[r²SCAN] NiCu3 (No. 65): closest Ni–Cu contact distance = 2.43 Å, Cu–Cu nearest-neighbor distance = 2.45 Å
[r²SCAN] Ti2Pd2GaSb (I-42d): closest Ti–Pd contact distance = 2.55 Å, closest Pd–Ga contact distance = 2.60 Å, closest Pd–Sb contact distance = 2.65 Å
[r²SCAN] Y3PdGe2 (No. 62): closest Pd–Ge contact distance = 2.61 Å, closest Y–Pd contact distance = 2.89 Å
[r²SCAN+rVV10] Sr2GaBiSb (No. 59): closest Ga–Sb contact distance = 2.63 Å, closest Ga–Bi contact distance = 2.79 Å, closest Sr–Sb contact distance = 3.38 Å
[r²SCAN] Mg2TiSn (P4/mmm): Mg–Mg nearest-neighbor distance = 3.01 Å, closest Ti–Sn contact distance = 3.01 Å
[r²SCAN] Mg8Pt2Zn (No. 71): Mg–Mg nearest-neighbor distance = 2.75 Å, closest Mg–Pt contact distance = 2.75 Å, closest Mg–Zn contact distance = 2.90 Å
[r²SCAN] CoRh2Zn (No. 123): closest Co–Rh contact distance = 2.56 Å, closest Rh–Zn contact distance = 2.60 Å
[r²SCAN+rVV10] KGdCl4 (P-1): closest Gd–Cl contact distance = 2.63 Å, closest K–Cl contact distance = 3.11 Å
[r²SCAN+U] BaMg30FeO32 (No. 123): closest Fe–O contact distance = 1.90 Å, closest Mg–O contact distance = 1.90 Å, closest Ba–O contact distance = 2.37 Å
[r²SCAN] SrCeF6 (No. 225): closest Ce–F contact distance = 2.17 Å, closest Sr–F contact distance = 2.42 Å
[r²SCAN] Y6MgFe2 (Immm): Fe–Fe nearest-neighbor distance = 2.23 Å, closest Y–Fe contact distance = 2.87 Å, closest Y–Mg contact distance = 3.13 Å
[r²SCAN] LaMg5Rh6 (No. 65): closest Mg–Rh contact distance = 2.66 Å, closest La–Rh contact distance = 2.80 Å
[r²SCAN] HfZr2Mn8Al (P3m1): Mn–Mn nearest-neighbor distance = 2.50 Å, closest Mn–Al contact distance = 2.87 Å, closest Hf–Mn contact distance = 2.91 Å, closest Zr–Mn contact distance = 2.94 Å
[r²SCAN] LiPd2O4 (No. 74): closest Pd–O contact distance = 2.01 Å, closest Li–O contact distance = 2.03 Å
[r²SCAN] TaNb10 (No. 12): Nb–Nb nearest-neighbor distance = 2.85 Å, closest Ta–Nb contact distance = 2.87 Å
[r²SCAN+rVV10] C15H15F3N2O2S (No. 2): closest H–N contact distance = 1.02 Å, closest C–H contact distance = 1.08 Å, closest C–O contact distance = 1.23 Å, closest C–N contact distance = 1.33 Å, closest C–F contact distance = 1.34 Å, C–C nearest-neighbor distance = 1.36 Å
[r²SCAN] MgNiP (No. 62): closest Ni–P contact distance = 2.29 Å, closest Mg–P contact distance = 2.65 Å
[r²SCAN+U+rVV10] AgCuF5 (No. 12): closest Cu–F contact distance = 1.89 Å, closest Ag–F contact distance = 2.03 Å
[r²SCAN] Sr2Mg3Ag (No. 166): Mg–Mg nearest-neighbor distance = 3.13 Å, closest Mg–Ag contact distance = 3.14 Å, closest Sr–Mg contact distance = 3.67 Å
[r²SCAN] CdBe2F6 (No. 15): closest Be–F contact distance = 1.52 Å, closest Cd–F contact distance = 2.14 Å
[r²SCAN+U] RbIn2UBr6 (R3): closest U–Br contact distance = 2.92 Å, closest In–Br contact distance = 3.23 Å, closest Rb–Br contact distance = 3.37 Å
[r²SCAN] RbEu2F8 (No. 12): closest Eu–F contact distance = 2.23 Å, closest Rb–F contact distance = 2.87 Å
[r²SCAN] CaFeTi2N4 (No. 63): closest Fe–N contact distance = 1.84 Å, closest Ti–N contact distance = 1.93 Å, closest Ca–N contact distance = 2.37 Å
[r²SCAN] Co2ZnGa2 (No. 127): closest Co–Ga contact distance = 2.41 Å, closest Co–Zn contact distance = 2.47 Å
[r²SCAN] Pt2Ta9S6 (No. 189): closest Ta–S contact distance = 2.36 Å, closest Pt–Ta contact distance = 2.62 Å
[r²SCAN] Mg5Au2Ga5 (No. 12): Ga–Ga nearest-neighbor distance = 2.50 Å, closest Au–Ga contact distance = 2.55 Å, closest Mg–Ga contact distance = 2.81 Å, closest Mg–Au contact distance = 2.84 Å
[r²SCAN] Sr6Al7O16F (No. 122): closest Al–O contact distance = 1.72 Å, closest Sr–O contact distance = 2.44 Å, closest Sr–F contact distance = 2.45 Å
[r²SCAN] MgPu2O8 (No. 12): closest Pu–O contact distance = 1.84 Å, closest Mg–O contact distance = 2.01 Å
[r²SCAN] Mg6Pt5Ga (Immm): closest Mg–Pt contact distance = 2.67 Å, closest Pt–Ga contact distance = 2.71 Å
[r²SCAN] Pd12Pt5Ag (No. 12): Pd–Pd nearest-neighbor distance = 2.74 Å, closest Pd–Pt contact distance = 2.75 Å, Pt–Pt nearest-neighbor distance = 2.75 Å, closest Pd–Ag contact distance = 2.78 Å
[r²SCAN] CaRhIrGa2 (No. 119): closest Ir–Ga contact distance = 2.45 Å, closest Rh–Ga contact distance = 2.45 Å, closest Ca–Rh contact distance = 3.27 Å
[r²SCAN] YPd5P2 (No. 71): closest Pd–P contact distance = 2.27 Å, closest Y–P contact distance = 3.04 Å